Simulation summary

With BLYP, we obtain for a (100)-oriented surface of Zn4Rh2Mg3 (C2/m) (8.3-Å-thick slab) (remark: doubtful: it includes the strain energy of another functional's geometry) a surface energy γ of 1.13 J/m². With HSE06, we obtain for a (11-20)-oriented surface of Ga3InP3Sb (P3m1) (6.0-Å-thick slab) (remark: doubtful: it includes the strain energy of another functional's geometry) a surface energy γ of 0.57 J/m².